Computed values

r²SCAN+D4 predicts that LuH₂(BH₄) (Pban) has an atomic volume of 8 A^3/atom.
r2SCAN meta-GGA gives Na₂Fe₃Ni₉As₇ (P-6) a maximum local moment m_max of 2.50 Bohr magnetons, a saturation magnetisation μ_0M_s of 0.00 T, a magnitude of the spin polarisation P at the Fermi energy of 0.0 % and an energy by which FM order is favored over the best competing order of -43 meV per magnetic atom.
HSEsol predicts that Rb₂LaBr₅ (Pnma) has an atomic volume of 34 A^3/atom.
r²SCAN+U predicts that MgZn₂V₃O₈ (P-1) has an atomic volume of 10 A^3/atom.
r²SCAN+D4 gives OH₂I₂Cl (C2/m) (nonmagnetic calculation) a calculated min. direct gap of 0.82 eV.
r²SCAN+U predicts that CsCuNiF₆ (Imma) has an atomic volume of 15 A^3/atom.
r²SCAN+rVV10 gives K2Te3 (Pmmn) a net magnetization of 0.0 Bohr magnetons per atom.
GGA-PBE gives CaSO₄ (I4₁/a) a net magnetization of 0.0 Bohr magnetons per atom.
r²SCAN+U+rVV10 gives WCl₄ (C2) a crystallographic density Dx of 4.59 g/cm^3 and a ΔE vs. competing phases of 41 meV per atom. Measurements on WCl4 (C2/m) find a density of 4.62 g/cm³ (288 to 298 K).
r2SCAN meta-GGA gives zinc-blende GeSi a r2SCAN high-frequency relative permittivity of 12.95.
r²SCAN+rVV10 gives NaTl₃(SeO₃)₂ (P-3m1) a crystallographic density Dx of 6.76 g/cm^3 and an E_coh per atom of 3.64 eV atom⁻¹.
HSEsol predicts that Cu₂SiSe₃ (Cmc2₁) has a calculated energy band gap of 1.8 eV.
r²SCAN+U predicts that K₃MnO₄ (I-42m) has a net magnetization of 0.0 Bohr magnetons per atom.
GGA-PBE predicts that CrPd₃Zn₂ (P4/mmm) has a net magnetization of 0.0 Bohr magnetons per atom.
r2SCAN meta-GGA predicts that Li₇CuF₉ (P1) has a formation enthalpy of -2.9 eV atom⁻¹.
r2SCAN meta-GGA predicts that CaNi₂PtO₆ (C2) has a formation enthalpy of -1.4 eV atom⁻¹.
PBEsol+DMFT at 600 K predicts that AcCoO₃ (Pm-3m) (double counting: following, kelvin: 600) has a magnetic-ion contribution to the states at the poorer edge of the DMFT gap (0 if there is no gap or a wide band sets it) of 0.0 %.
HSE06 hybrid DFT predicts that RbVF3 (P63/mmc) has a formation enthalpy of -3.1 eV atom⁻¹.
r2SCAN meta-GGA gives CsRbNb₂O₆ (C2/m) a formation enthalpy of -2.7 eV atom⁻¹.
r²SCAN+rVV10 predicts that KCdP (P4/nmm) has an elastic shear modulus of 20 GPa and a Young's modulus E of 50 GPa.
HSE06 hybrid DFT gives KZnAs (P-6m2) a calculated energy band gap of 1.1 eV.
r2SCAN meta-GGA gives cubic CeO₂ a formation enthalpy of -3.7 eV atom⁻¹. Experiment gives it a formation enthalpy of -258.8 kcal/mol (cerianite).
r2SCAN meta-GGA gives LiRhSiO₄ (Imma) a crystallographic density Dx of 4.96 g/cm^3, a ΔE vs. competing phases of 38 meV per atom and an E_coh per atom of 5.40 eV atom⁻¹.
GGA-PBE predicts that CrO₂ (I4/m) has a maximum local moment m_max of 1.72 Bohr magnetons, a saturation magnetisation μ_0M_s of 0.66 T, a magnitude of the spin polarisation P at the Fermi energy of 100 % and an energy by which FM order is favored over the best competing order of 44 meV per magnetic atom. Experiment gives CrO2 (P42/mnm) a saturation magnetisation of 0.65 T (293 K).